Calculated properties

Formula	Symmetry	System	Method	r_min(Re–P), charge state q = +2 [Å]	Re displacement from the ideal lattice site, charge state +2 [Å]	r_min(Re–P), charge state q = +1 [Å]	Re displacement from the ideal lattice site, charge state +1 [Å]	r_min(Re–P), charge state q = 0 [Å]	Re displacement from the ideal lattice site, charge state 0 [Å]
ordered Ga0.25Al0.75P	#215	Re-on-Al substitution (Re_Al), atomically ordered alloy	DFT-HSE06	2.30	0.02	2.30	0.01	2.30	0.01